Computed values

Al$_{3}$Cu$_{5}$Ir$_{4}$ (space group P3m1) by PBEsol → density of electronic states g(E) within roughly 0.4 eV on either side of the Fermi level 0.546 states/eV per atom